DFT results

Formula; Symmetry; System; Theory; Remark; Result
In2Ga2AlP5; R3m; -; GGA-PBE; doubtful: it includes the strain energy of another functional's geometry; formation enthalpy -0.39 eV atom⁻¹
ordered Mg0.25Zn0.75O; Cm; -; vdW-DF2; -; formation enthalpy -2.09 eV atom⁻¹
Cd2ZnS3; I-4m2; -; r²SCAN; -; "lattice parameter a 4.018 angstrom; c lattice constant 17.35 angstrom; crystallographic density Dx 4.581 g/cm^3; mean NN distance 2.449 angstrom; shortest Cd nearest-neighbour distance 2.533 angstrom; distance from Cd to its farthest first-shell neighbor 2.536 angstrom"
AgBiPCl; Pmn2_1; +1.5% strain along [100], no Poisson relaxation; PBE+D3(BJ); -; "strain energy 1.218 meV atom⁻¹; uniaxial stress (tension positive) 1.102 GPa"